First-principles data

According to DFT-PBEsol, VTaCSi (R3m, No. 160) has a volume per atom of 13 Å3/atom.